First-principles data

Sn₅Si₃ (P-43m, no. 215); PET-OMat-S (machine-learned potential); G_VRH 30.56 GPa; Hill-averaged Young's modulus 75.05 GPa; C11 75.43 GPa; C12 31.28 GPa; C44 38.00 GPa; ν_VRH 0.228